tetragonal AgGaSnTe$_{4}$ in I$\bar{4}$, tetragonal
functional: r2SCAN and r2SCAN+rVV10
remark: signs depend on the cell's orientation
r41 Pockels coefficient: -8.96 pm/V
r63 Pockels coefficient: -7.66 pm/V
r51 Pockels coefficient: 3.69 pm/V
r13 Pockels coefficient: 2.69 pm/V

monoclinic Ag$_{2}$HgSe$_{2}$SnTe$_{2}$ in C2, monoclinic
functional: r2SCAN+rVV10
average phonon frequency: 104 cm-1
T$_{D}$ derived from the average phonon frequency: 200 K
largest gap in the phonon spectrum: 19 cm-1
zero-point energy: 19.4 meV atom⁻¹
specific heat at constant volume at 298 K: 0.205 J g⁻¹ K⁻¹